Simulation summary

Q: What does r²SCAN give for monoclinic CuMnS₂ [Cm, monoclinic]?
A: The mass per unit volume is 4.42 g/cc, the energy relative to the most stable decomposition products is 0 meV/atom, the energy of cohesion is 3.97 eV atom⁻¹ and the DOS(EF) is 0.23 per eV per atom.